amorphous HfO2 on amorphous In2O3, In atom (bonded to 4 O at 2.00 to 2.09 Å; 3.4 Å into the amorphous In2O3 from the interface) in a stack / r2SCAN ΔSCF on HSE06 geometries (remark: atoms' shifts narrowly missed their lab check; one small model of the interface) / In 3d core-level shift with respect to the mean binding energy in the a-In2O3 interior 0.18 eV
Si–Ir pair (neutral atoms, isolated), lowest electronic state found, relative to the separated-atom limit / scalar-relativistic LDA (remark: not checked against measurements) / E_int at R = 0.6 Å 839.5 eV / E_int at R = 0.7 Å 493.6 eV / E_int at R = 0.8 Å 300.8 eV
Ru(CH3C(O)CC(CH3)O) adsorbed on Ru/Si-terminated CsCl-type RuSi(110) / rev-vdW-DF2 / total net Bader charge summed over the adsorbate atoms -0.85 e / adsorption-induced work function change at a coverage of one adsorbate per 0.97 nm² -0.55 eV / highest harmonic wavenumber of the adsorbate 3060 cm-1
wurtzite GaN alloyed with Sc at 50% of the cation sites, stress-free, Ga24Sc24N48 SQS supercell, one configuration, monodomain / r²SCAN (remark: the same calculation in r2SCAN+rVV10 missed its lab check) / d33 37.2 pm/V / d31 -13.0 pm/V / d15 -2.1 pm/V / d33,f with in-plane substrate clamping, along c 16.10 pm/V
CH3N(CH3)CHCN(CH3)CH3 adsorbed on the Co(0001) surface / optB88-vdW//rev-vdW-DF2 (remark: the same calculation in rev-vdW-DF2 missed its lab check) / energy of formation from CH4(g), NH3(g) and H2(g) 5.05 eV
Ge(100)-(2×1), with one H on each dimer atom, etch step (*Ge)2GeF2 + H2O(g) → (*Ge)GeF2(OH) + *GeH (H2O breaking the Ge-Ge back bond; once the site has reacted with 1 HF), 1.28 nm² cell / HSE06-D3(BJ)//r2SCAN+rVV10 (remark: its k-points omit Γ, so the gap may be too wide) / calculated energy gap E_g of the thin slab with its surface states prior to the reaction 1.83 eV / E_HOMO (slab, before reaction, vs. vacuum) -5.45 eV / vacuum-aligned LUMO level of the starting slab -3.62 eV / calculated thin-slab band gap including surface states at the transition state 1.70 eV / calculated bandgap of the thin slab with surface states in the adsorbed-product configuration 1.86 eV
H in hcp Ru at the symmetric tilt grain boundary with boundary plane (10-12) and rotation axis [1-210], 1 solute atom per 0.69 nm² / RPBE (remark: the same calculation in r2SCAN missed its lab check) / ΔE_seg for the lowest-energy segregation site, bulk Ru interstitial reference (negative = attractive) -0.08 eV
oxygen vacancy near the a-HfO2/a-InGaZn4O7 interface, 2.7 Å deep in the a-InGaZn4O7 layer measured from interface 1, bonded to 1 Ga and 3 Zn / HSE06 (remark: one site in one model) / total spin magnetization in charge state +2 0.00 μ_B / shortest Zn-Zn distance across the vacancy in charge state +2 3.16 angstrom
monoclinic HfO2 [P21/c], Ti on Hf's site, in its lowest form at each charge / HSEsol (remark: the supercell may bias an open shell's anisotropy; not checked against measurements) / lowest principal elastic dipole moment at charge +1 and E_F = E_v (positive sign: defect expands the lattice) -11.8 eV / median eigenvalue of P_ij for q = +1 and E_F = E_v (positive = lattice expansion) -7.1 eV / P_max(q = +1, E_F = E_VBM), largest eigenvalue of the elastic dipole tensor (positive = expansion) -5.5 eV
BiAlO3 crystallized in a perovskite lattice, unstressed R3c structure, pseudo-cubic axes ordered a ≤ b ≤ c / PBEsol / a-axis length 3.805 angstrom / length of lattice vector b 3.805 angstrom / c-axis length 3.805 angstrom / V_f.u. 55.08 Å3
one antimony atom on an unsupported 1T-phase HfSe2 monolayer with one selenium vacancy on the upper side / rev-vdW-DF2 on r2SCAN+rVV10 geometries (remark: the same calculation in r2SCAN+rVV10 missed its lab check; may not be converged) / depth of the deepest binding site below the free-atom energy (positive if bound) 3.23 eV / energy of the transition state for crossing the sheet, with the free atom as zero 0.29 eV / energy at the most stable site relative to an adatom on the pristine sheet -2.45 eV / saddle-point energy for permeation through the sheet, relative to an adatom on the pristine sheet 1.08 eV
amorphous SiO2 slab bearing 4.1 OH per square nanometer of surface, band of the symmetric C-H stretch of CH2 bonded to C and N (one mode per cell) at the reacting site after the step O-H* + O-Hf(NEtMe)3* → (O)2Hf(NEtMe)2* + HNEtMe (earlier: Hf(NEtMe)4 binds at O-H and loses NEtMe as HNEtMe), 1.5 nm² surface cell / rev-vdW-DF2 (remark: such values missed their lab check in r2SCAN+rVV10; one small patch, and a learned potential made the glass; the product may have lower forms) / harmonic vibrational wavenumber ν̃ 2884 cm-1
gas-phase reaction Ta(nPr)Cl4 → TaCl4 + nPr / a collision-limit estimate on ωB97M(2)//PBE0-D3(BJ) (remark: not checked against measurements) / maximum possible log10 k∞ at 200 °C, k∞ in s⁻¹ -4.7 / maximum possible log10 k∞ at 300 °C, k∞ in s⁻¹ -0.4 / maximum possible log10 k∞ at 400 °C, k∞ in s⁻¹ 2.7
GaAl7N8 [Cm], C on N's site, an ordered alloy, on the 2a site with 3 Al + 1 Ga neighbours at a mean 1.91 Å / DD-RSH-CAM (remark: an unsure finite-size correction; this method missed its lab check) / charge-state transition level (5+/4+) referenced to the VBM 0.43 eV / charge-state transition level (5+/4+) under the CBM 5.56 eV
PtAl [P213], free-standing 1.2 nm diameter [110] nanowire, 54 atoms per repeat, as Al27Pt27 / RPBE on rescaled r2SCAN geometries (remark: this method missed its lab check on elements' work functions) / WF 4.51 eV
fluorinated MgO(111) surface (13.1 bridging F/nm²) after substitution of 4.4 O/nm² with 2 F per O, 0.92 nm² supercell / r2SCAN+rVV10 (remark: a rebuilt layer, which a real surface needn't reach) / n_bb,broken per simulation cell 4